Q: What does r2SCAN on r2SCAN+rVV10 geometries give for a free-standing Hf₀.₅Zr₀.₅O₂ slab (parent phase: tetragonal P42/nmc, orientation: (110), cation layers: 12) (Miller indices referred to a 3.6 × 3.6 × 5.2 Å cell, alternating Hf and Zr planes, clean surface) (remark: not checked against measurements; it may have no barrier to the lower form; only metastable)?
A: The magnitude of the vacuum potential step across the slab is 0.01 eV.

Task: estimate the LDA on r2SCAN+rVV10 geometries result for a substrate-free ZrO₂ film 6 cation layers thick, cut parallel to the (010) plane of the monoclinic P21/c crystal (surface loading of 2 H₂O for every 27 Å² of each face) (remark: not checked against measurements; sensitive to the arrangement of H).
Answer: magnitude of the vacuum potential step across the slab 0.00 eV